| formula | space group | system | experimental value | method | remark | result |
|---|---|---|---|---|---|---|
| La₂Pt₂O₇ | #227 | temperature: 300 | - | DFT (r2SCAN) | - | lattice thermal conductivity along the most conductive direction at room temperature (BTE, r2SCAN) 13.04 W/mK; isotropic average of the lattice thermal conductivity tensor at room temperature without isotopic disorder (phonon Boltzmann equation, r2SCAN meta-GGA) 13.09 W/mK; r2SCAN BTE 4ph share of heat-carrying phonon scattering at room temperature 5.3 %; r2SCAN BTE mean free path Λ50 at 50% thermal conductivity accumulation at room temperature 151.8 nm; lattice contribution to the thermal conductivity along a at room temperature (Boltzmann transport, r2SCAN functional) 13.04 W/mK; b-axis lattice thermal conductivity at room temperature from the Boltzmann transport equation with r2SCAN 13.04 W/mK |
| KGeB₃ | #166 | temperature: 300 | - | DFT (r2SCAN) | - | lattice thermal conductivity along the most conductive direction at room temperature (BTE, r2SCAN) 32.37 W/mK; isotropic average of the lattice thermal conductivity tensor at room temperature without isotopic disorder (phonon Boltzmann equation, r2SCAN meta-GGA) 29.72 W/mK; r2SCAN BTE 4ph share of heat-carrying phonon scattering at room temperature 6.1 %; r2SCAN BTE mean free path Λ50 at 50% thermal conductivity accumulation at room temperature 142.8 nm; lattice contribution to the thermal conductivity along a at room temperature (Boltzmann transport, r2SCAN functional) 32.37 W/mK; b-axis lattice thermal conductivity at room temperature from the Boltzmann transport equation with r2SCAN 32.37 W/mK |
| Y2Bi4O8Te | P4/mmm | temperature: 300 | - | DFT (r2SCAN) | - | lattice thermal conductivity along the most conductive direction at room temperature (BTE, r2SCAN) 4.14 W/mK; isotropic average of the lattice thermal conductivity tensor at room temperature without isotopic disorder (phonon Boltzmann equation, r2SCAN meta-GGA) 3.02 W/mK; r2SCAN BTE 4ph share of heat-carrying phonon scattering at room temperature 10.5 %; r2SCAN BTE mean free path Λ50 at 50% thermal conductivity accumulation at room temperature 8.1 nm; lattice contribution to the thermal conductivity along a at room temperature (Boltzmann transport, r2SCAN functional) 4.14 W/mK; b-axis lattice thermal conductivity at room temperature from the Boltzmann transport equation with r2SCAN 4.14 W/mK |
| IrPTe | #29 | temperature: 300 | - | DFT (r2SCAN) | - | lattice thermal conductivity along the most conductive direction at room temperature (BTE, r2SCAN) 34.70 W/mK; isotropic average of the lattice thermal conductivity tensor at room temperature without isotopic disorder (phonon Boltzmann equation, r2SCAN meta-GGA) 35.10 W/mK; 4ph share of heat-carrying phonon scattering at room temperature in r2SCAN 5 %; r2SCAN BTE mean free path Λ50 at 50% thermal conductivity accumulation at room temperature 137.1 nm; lattice contribution to the thermal conductivity along a at room temperature (Boltzmann transport, r2SCAN functional) 32.50 W/mK; b-axis lattice thermal conductivity at room temperature from the Boltzmann transport equation with r2SCAN 28.51 W/mK |
| Cu₂GeO₃ | #2 | temperature: 300 | - | DFT (r2SCAN) | without scattering by electrons | lattice thermal conductivity along the most conductive direction at room temperature (BTE, r2SCAN) 7.47 W/mK; isotropic average of the lattice thermal conductivity tensor at room temperature without isotopic disorder (phonon Boltzmann equation, r2SCAN meta-GGA) 5.37 W/mK; lattice contribution to the thermal conductivity along a at room temperature (Boltzmann transport, r2SCAN functional) 6.55 W/mK; b-axis lattice thermal conductivity at room temperature from the Boltzmann transport equation with r2SCAN 7.36 W/mK; c-axis phonon thermal conductivity κph at room temperature (Boltzmann transport equation, r²SCAN meta-GGA) 2.19 W/mK |
| ordered W₀.₅Mo₀.₅Te₂ | #187 | temperature: 300 | - | r²SCAN+rVV10 | - | lattice thermal conductivity along the most conductive direction at room temperature (BTE, r2SCAN) 25.52 W/mK; isotropic average of the lattice thermal conductivity tensor at room temperature without isotopic disorder (phonon Boltzmann equation, r2SCAN meta-GGA) 18.46 W/mK; r2SCAN BTE 4ph share of heat-carrying phonon scattering at room temperature 3.0 %; r2SCAN BTE mean free path Λ50 at 50% thermal conductivity accumulation at room temperature 111.5 nm; lattice contribution to the thermal conductivity along a at room temperature (Boltzmann transport, r2SCAN functional) 25.52 W/mK; b-axis lattice thermal conductivity at room temperature from the Boltzmann transport equation with r2SCAN 25.52 W/mK |
| HgIn₄P₄S | #160 | - | - | r²SCAN+rVV10 | - | lattice thermal conductivity along the most conductive direction at room temperature (BTE, r2SCAN) 6.45 W/mK |
| TiAuTl | #216 | temperature: 300 | - | DFT (r2SCAN) | - | lattice thermal conductivity along the most conductive direction at room temperature (BTE, r2SCAN) 8.29 W/mK; isotropic average of the lattice thermal conductivity tensor at room temperature without isotopic disorder (phonon Boltzmann equation, r2SCAN meta-GGA) 8.36 W/mK; r2SCAN BTE 4ph share of heat-carrying phonon scattering at room temperature 17.0 %; r2SCAN BTE mean free path Λ50 at 50% thermal conductivity accumulation at room temperature 259.1 nm; lattice contribution to the thermal conductivity along a at room temperature (Boltzmann transport, r2SCAN functional) 8.29 W/mK; b-axis lattice thermal conductivity at room temperature from the Boltzmann transport equation with r2SCAN 8.29 W/mK |
| MgSc2S4 | Fd-3m | temperature: 300 | - | DFT (r2SCAN) | - | lattice thermal conductivity along the most conductive direction at room temperature (BTE, r2SCAN) 10.31 W/mK; isotropic average of the lattice thermal conductivity tensor at room temperature without isotopic disorder (phonon Boltzmann equation, r2SCAN meta-GGA) 10.37 W/mK; r2SCAN BTE 4ph share of heat-carrying phonon scattering at room temperature 6.4 %; r2SCAN BTE mean free path Λ50 at 50% thermal conductivity accumulation at room temperature 128.2 nm; lattice contribution to the thermal conductivity along a at room temperature (Boltzmann transport, r2SCAN functional) 10.31 W/mK; b-axis lattice thermal conductivity at room temperature from the Boltzmann transport equation with r2SCAN 10.31 W/mK |
| LuPaO₄ | #123 | temperature: 300 | - | DFT (r2SCAN) | - | lattice thermal conductivity along the most conductive direction at room temperature (BTE, r2SCAN) 11.11 W/mK; isotropic average of the lattice thermal conductivity tensor at room temperature without isotopic disorder (phonon Boltzmann equation, r2SCAN meta-GGA) 10.60 W/mK; r2SCAN BTE 4ph share of heat-carrying phonon scattering at room temperature 4.1 %; r2SCAN BTE mean free path Λ50 at 50% thermal conductivity accumulation at room temperature 9.1 nm; lattice contribution to the thermal conductivity along a at room temperature (Boltzmann transport, r2SCAN functional) 11.11 W/mK; b-axis lattice thermal conductivity at room temperature from the Boltzmann transport equation with r2SCAN 11.11 W/mK |
| Tm₃O₄F | #15 | temperature: 300 | - | DFT (r2SCAN) | - | lattice thermal conductivity along the most conductive direction at room temperature (BTE, r2SCAN) 6.87 W/mK; isotropic average of the lattice thermal conductivity tensor at room temperature without isotopic disorder (phonon Boltzmann equation, r2SCAN meta-GGA) 6.71 W/mK; r2SCAN BTE 4ph share of heat-carrying phonon scattering at room temperature 3.4 %; r2SCAN BTE mean free path Λ50 at 50% thermal conductivity accumulation at room temperature 103.4 nm; lattice contribution to the thermal conductivity along a at room temperature (Boltzmann transport, r2SCAN functional) 6.80 W/mK; b-axis lattice thermal conductivity at room temperature from the Boltzmann transport equation with r2SCAN 6.69 W/mK |
| Sr₂HgGe | #225 | temperature: 300 | - | DFT (r2SCAN) | - | lattice thermal conductivity along the most conductive direction at room temperature (BTE, r2SCAN) 0.94 W/mK; isotropic average of the lattice thermal conductivity tensor at room temperature without isotopic disorder (phonon Boltzmann equation, r2SCAN meta-GGA) 0.95 W/mK; r2SCAN BTE 4ph share of heat-carrying phonon scattering at room temperature 10.8 %; r2SCAN BTE mean free path Λ50 at 50% thermal conductivity accumulation at room temperature 3.8 nm; lattice contribution to the thermal conductivity along a at room temperature (Boltzmann transport, r2SCAN functional) 0.94 W/mK; b-axis lattice thermal conductivity at room temperature from the Boltzmann transport equation with r2SCAN 0.94 W/mK |
| ZnBe₂S₃ | #119 | temperature: 300, grain: 20 | - | DFT (r2SCAN) | - | lattice thermal conductivity along the most conductive direction at room temperature (BTE, r2SCAN) 34.72 W/mK; isotropic average of the lattice thermal conductivity tensor at room temperature without isotopic disorder (phonon Boltzmann equation, r2SCAN meta-GGA) 30.63 W/mK; r2SCAN BTE 4ph share of heat-carrying phonon scattering at room temperature 6.0 %; r2SCAN BTE mean free path Λ50 at 50% thermal conductivity accumulation at room temperature 203.7 nm; lattice contribution to the thermal conductivity along a at room temperature (Boltzmann transport, r2SCAN functional) 34.72 W/mK; b-axis lattice thermal conductivity at room temperature from the Boltzmann transport equation with r2SCAN 34.72 W/mK |
| IrBO3 | R-3c | temperature: 300 | - | DFT (r2SCAN) | - | lattice thermal conductivity along the most conductive direction at room temperature (BTE, r2SCAN) 75.89 W/mK; isotropic average of the lattice thermal conductivity tensor at room temperature without isotopic disorder (phonon Boltzmann equation, r2SCAN meta-GGA) 74.69 W/mK; r2SCAN BTE 4ph share of heat-carrying phonon scattering at room temperature 2.9 %; r2SCAN BTE mean free path Λ50 at 50% thermal conductivity accumulation at room temperature 168.2 nm; lattice contribution to the thermal conductivity along a at room temperature (Boltzmann transport, r2SCAN functional) 75.89 W/mK; b-axis lattice thermal conductivity at room temperature from the Boltzmann transport equation with r2SCAN 75.89 W/mK |
| B₇O₃N₅ | #160 | temperature: 300, grain: 20 | - | DFT (r2SCAN) | - | lattice thermal conductivity along the most conductive direction at room temperature (BTE, r2SCAN) 142.86 W/mK; isotropic average of the lattice thermal conductivity tensor at room temperature without isotopic disorder (phonon Boltzmann equation, r2SCAN meta-GGA) 146.44 W/mK; r2SCAN BTE 4ph share of heat-carrying phonon scattering at room temperature 2.4 %; r2SCAN BTE mean free path Λ50 at 50% thermal conductivity accumulation at room temperature 150.8 nm; lattice contribution to the thermal conductivity along a at room temperature (Boltzmann transport, r2SCAN functional) 142.86 W/mK; b-axis lattice thermal conductivity at room temperature from the Boltzmann transport equation with r2SCAN 142.86 W/mK |
| Cu₂InBSe₄ | #82 | - | - | DFT (r2SCAN) | - | lattice thermal conductivity along the most conductive direction at room temperature (BTE, r2SCAN) 3.34 W/mK |
| ordered Ga₀.₂Al₀.₈As | #160 | temperature: 300 | - | DFT (r2SCAN) | - | lattice thermal conductivity along the most conductive direction at room temperature (BTE, r2SCAN) 54.10 W/mK; isotropic average of the lattice thermal conductivity tensor at room temperature without isotopic disorder (phonon Boltzmann equation, r2SCAN meta-GGA) 46.03 W/mK; r2SCAN BTE 4ph share of heat-carrying phonon scattering at room temperature 12.0 %; r2SCAN BTE mean free path Λ50 at 50% thermal conductivity accumulation at room temperature 201.8 nm; lattice contribution to the thermal conductivity along a at room temperature (Boltzmann transport, r2SCAN functional) 54.10 W/mK; b-axis lattice thermal conductivity at room temperature from the Boltzmann transport equation with r2SCAN 54.10 W/mK |
| ScSbO₄ | #13 | temperature: 300 | - | DFT (r2SCAN) | - | lattice thermal conductivity along the most conductive direction at room temperature (BTE, r2SCAN) 18.06 W/mK; isotropic average of the lattice thermal conductivity tensor at room temperature without isotopic disorder (phonon Boltzmann equation, r2SCAN meta-GGA) 15.93 W/mK; r2SCAN BTE 4ph share of heat-carrying phonon scattering at room temperature 2.3 %; r2SCAN BTE mean free path Λ50 at 50% thermal conductivity accumulation at room temperature 58.7 nm; lattice contribution to the thermal conductivity along a at room temperature (Boltzmann transport, r2SCAN functional) 14.98 W/mK; b-axis lattice thermal conductivity at room temperature from the Boltzmann transport equation with r2SCAN 14.57 W/mK |
| K2NaAgAl4S8 | P212121 | temperature: 300 | - | r²SCAN+rVV10 | - | lattice thermal conductivity along the most conductive direction at room temperature (BTE, r2SCAN) 0.81 W/mK; isotropic average of the lattice thermal conductivity tensor at room temperature without isotopic disorder (phonon Boltzmann equation, r2SCAN meta-GGA) 0.71 W/mK; r2SCAN BTE 4ph share of heat-carrying phonon scattering at room temperature 19.4 %; r2SCAN BTE mean free path Λ50 at 50% thermal conductivity accumulation at room temperature 3.6 nm; lattice contribution to the thermal conductivity along a at room temperature (Boltzmann transport, r2SCAN functional) 0.76 W/mK; b-axis lattice thermal conductivity at room temperature from the Boltzmann transport equation with r2SCAN 0.54 W/mK |
| ZnWMoN₄ | #160 | temperature: 300 | - | DFT (r2SCAN) | - | lattice thermal conductivity along the most conductive direction at room temperature (BTE, r2SCAN) 25.69 W/mK; isotropic average of the lattice thermal conductivity tensor at room temperature without isotopic disorder (phonon Boltzmann equation, r2SCAN meta-GGA) 20.87 W/mK; r2SCAN BTE 4ph share of heat-carrying phonon scattering at room temperature 18.0 %; r2SCAN BTE mean free path Λ50 at 50% thermal conductivity accumulation at room temperature 26.7 nm; lattice contribution to the thermal conductivity along a at room temperature (Boltzmann transport, r2SCAN functional) 25.69 W/mK; b-axis lattice thermal conductivity at room temperature from the Boltzmann transport equation with r2SCAN 25.69 W/mK |
| stannite-type Cu₂CdSiTe₄ | - | temperature: 300 | - | DFT (r2SCAN) | - | lattice thermal conductivity along the most conductive direction at room temperature (BTE, r2SCAN) 5.28 W/mK; isotropic average of the lattice thermal conductivity tensor at room temperature without isotopic disorder (phonon Boltzmann equation, r2SCAN meta-GGA) 5.03 W/mK; r2SCAN BTE 4ph share of heat-carrying phonon scattering at room temperature 16.8 %; r2SCAN BTE mean free path Λ50 at 50% thermal conductivity accumulation at room temperature 105.8 nm; lattice contribution to the thermal conductivity along a at room temperature (Boltzmann transport, r2SCAN functional) 5.28 W/mK; b-axis lattice thermal conductivity at room temperature from the Boltzmann transport equation with r2SCAN 5.28 W/mK |
| InGaTeO₆ | #149 | temperature: 300 | - | DFT (r2SCAN) | - | lattice thermal conductivity along the most conductive direction at room temperature (BTE, r2SCAN) 15.60 W/mK; isotropic average of the lattice thermal conductivity tensor at room temperature without isotopic disorder (phonon Boltzmann equation, r2SCAN meta-GGA) 15.15 W/mK; r2SCAN BTE 4ph share of heat-carrying phonon scattering at room temperature 3.1 %; r2SCAN BTE mean free path Λ50 at 50% thermal conductivity accumulation at room temperature 72.6 nm; lattice contribution to the thermal conductivity along a at room temperature (Boltzmann transport, r2SCAN functional) 15.60 W/mK; b-axis lattice thermal conductivity at room temperature from the Boltzmann transport equation with r2SCAN 15.60 W/mK |
| aluminium antimonate (AlSbO₄) | #65 | temperature: 300, grain: 20 | - | DFT (r2SCAN) | - | lattice thermal conductivity along the most conductive direction at room temperature (BTE, r2SCAN) 58.71 W/mK; isotropic average of the lattice thermal conductivity tensor at room temperature without isotopic disorder (phonon Boltzmann equation, r2SCAN meta-GGA) 45.36 W/mK; r2SCAN BTE 4ph share of heat-carrying phonon scattering at room temperature 3.0 %; r2SCAN BTE mean free path Λ50 at 50% thermal conductivity accumulation at room temperature 72.2 nm; lattice contribution to the thermal conductivity along a at room temperature (Boltzmann transport, r2SCAN functional) 47.51 W/mK; b-axis lattice thermal conductivity at room temperature from the Boltzmann transport equation with r2SCAN 28.44 W/mK |
| GaVO₂(OH)₂ | #12 | temperature: 300 | - | r²SCAN+rVV10 | without scattering by spins | lattice thermal conductivity along the most conductive direction at room temperature (BTE, r2SCAN) 39.05 W/mK; isotropic average of the lattice thermal conductivity tensor at room temperature without isotopic disorder (phonon Boltzmann equation, r2SCAN meta-GGA) 30.43 W/mK; lattice contribution to the thermal conductivity along a at room temperature (Boltzmann transport, r2SCAN functional) 16.30 W/mK; b-axis lattice thermal conductivity at room temperature from the Boltzmann transport equation with r2SCAN 39.05 W/mK; c-axis phonon thermal conductivity κph at room temperature (Boltzmann transport equation, r²SCAN meta-GGA) 36.58 W/mK |
| alpha-Al2O3 | R-3c | - | - | DFT (r2SCAN) | - | lattice thermal conductivity along the most conductive direction at room temperature (BTE, r2SCAN) 38.19 W/mK; r2SCAN-calculated κph/CLTE at room temperature 6.40 MW/m |
| MnGeO₄ | #31 | temperature: 300, grain: 20 | - | DFT (r2SCAN) | without scattering by spins | lattice thermal conductivity along the most conductive direction at room temperature (BTE, r2SCAN) 57.62 W/mK; isotropic average of the lattice thermal conductivity tensor at room temperature without isotopic disorder (phonon Boltzmann equation, r2SCAN meta-GGA) 40.72 W/mK; lattice contribution to the thermal conductivity along a at room temperature (Boltzmann transport, r2SCAN functional) 57.62 W/mK; b-axis lattice thermal conductivity at room temperature from the Boltzmann transport equation with r2SCAN 28.60 W/mK; c-axis phonon thermal conductivity κph at room temperature (Boltzmann transport equation, r²SCAN meta-GGA) 32.24 W/mK |
| spinel magnesium gallium oxide | - | temperature: 300 | thermal conductivity 16.26 W/(m K) (spinel, single crystal, 298 K) | DFT (r2SCAN) | - | lattice thermal conductivity along the most conductive direction at room temperature (BTE, r2SCAN) 22.47 W/mK; isotropic average of the lattice thermal conductivity tensor at room temperature without isotopic disorder (phonon Boltzmann equation, r2SCAN meta-GGA) 22.71 W/mK; r2SCAN BTE 4ph share of heat-carrying phonon scattering at room temperature 3.1 %; r2SCAN BTE mean free path Λ50 at 50% thermal conductivity accumulation at room temperature 148.5 nm; lattice contribution to the thermal conductivity along a at room temperature (Boltzmann transport, r2SCAN functional) 22.47 W/mK; b-axis lattice thermal conductivity at room temperature from the Boltzmann transport equation with r2SCAN 22.47 W/mK |
| PbPt₂GaAl₃O₁₁ | #186 | temperature: 300 | - | DFT (r2SCAN) | - | lattice thermal conductivity along the most conductive direction at room temperature (BTE, r2SCAN) 5.09 W/mK; isotropic average of the lattice thermal conductivity tensor at room temperature without isotopic disorder (phonon Boltzmann equation, r2SCAN meta-GGA) 4.95 W/mK; r2SCAN BTE 4ph share of heat-carrying phonon scattering at room temperature 9.6 %; r2SCAN BTE mean free path Λ50 at 50% thermal conductivity accumulation at room temperature 15.9 nm; lattice contribution to the thermal conductivity along a at room temperature (Boltzmann transport, r2SCAN functional) 5.09 W/mK; b-axis lattice thermal conductivity at room temperature from the Boltzmann transport equation with r2SCAN 5.09 W/mK |
| AgZnAuSiTe₄ | #82 | temperature: 300 | - | r²SCAN+rVV10 | - | lattice thermal conductivity along the most conductive direction at room temperature (BTE, r2SCAN) 0.45 W/mK; isotropic average of the lattice thermal conductivity tensor at room temperature without isotopic disorder (phonon Boltzmann equation, r2SCAN meta-GGA) 0.42 W/mK; r2SCAN BTE 4ph share of heat-carrying phonon scattering at room temperature 29.7 %; r2SCAN BTE mean free path Λ50 at 50% thermal conductivity accumulation at room temperature 4.3 nm; lattice contribution to the thermal conductivity along a at room temperature (Boltzmann transport, r2SCAN functional) 0.45 W/mK; b-axis lattice thermal conductivity at room temperature from the Boltzmann transport equation with r2SCAN 0.45 W/mK |
| MgPtTeO₆ | #150 | - | - | DFT (r2SCAN) | - | lattice thermal conductivity along the most conductive direction at room temperature (BTE, r2SCAN) 26.01 W/mK |
| Pt2SnSiSe2 | P21 | temperature: 300 | - | r²SCAN+rVV10 | - | lattice thermal conductivity along the most conductive direction at room temperature (BTE, r2SCAN) 12.68 W/mK; isotropic average of the lattice thermal conductivity tensor at room temperature without isotopic disorder (phonon Boltzmann equation, r2SCAN meta-GGA) 11.24 W/mK; r2SCAN BTE 4ph share of heat-carrying phonon scattering at room temperature 2.6 %; r2SCAN BTE mean free path Λ50 at 50% thermal conductivity accumulation at room temperature 140.5 nm; lattice contribution to the thermal conductivity along a at room temperature (Boltzmann transport, r2SCAN functional) 9.42 W/mK; b-axis lattice thermal conductivity at room temperature from the Boltzmann transport equation with r2SCAN 12.68 W/mK |
| TlYTe2 | R-3m | temperature: 300 | - | DFT (r2SCAN) | - | lattice thermal conductivity along the most conductive direction at room temperature (BTE, r2SCAN) 1.13 W/mK; isotropic average of the lattice thermal conductivity tensor at room temperature without isotopic disorder (phonon Boltzmann equation, r2SCAN meta-GGA) 1.05 W/mK; r2SCAN BTE 4ph share of heat-carrying phonon scattering at room temperature 19.6 %; r2SCAN BTE mean free path Λ50 at 50% thermal conductivity accumulation at room temperature 11.3 nm; lattice contribution to the thermal conductivity along a at room temperature (Boltzmann transport, r2SCAN functional) 1.13 W/mK; b-axis lattice thermal conductivity at room temperature from the Boltzmann transport equation with r2SCAN 1.13 W/mK |